Computed values

scandium-doped Hf0.75Zr0.25O2 in the polar Pca2_1 phase, Sc on 12.5% of cation sites with compensating V_O on 3.12% of O sites (zero external stress, single Hf21Zr7Sc4O62 SQS cell, lowest-lying free (unconstrained) switching path found, 32-f.u. cell) was studied in HSE06 on r2SCAN+rVV10 geometries, where its calculated band gap E_g (at the transition state) equals 5.49 eV.
Within HSE06 on r2SCAN geometries, an O atom (bonded to 1 In, 2 Ga and 1 Zn; 3.06 Å from the defect) at interstitial H (charge +1; as a hydroxyl; nearest metals Ga at 2.4 Å, Ga at 2.4 Å, Zn at 2.4 Å, Ga at 2.8 Å and Zn at 3.1 Å) in a-InGaZnO (In:Ga:Zn = 1:4:1) (remark: such values missed their lab check; a learned potential made the glass) is found to have an electric quadrupole coupling constant C_Q of the O-17 nucleus of 2.54 MHz.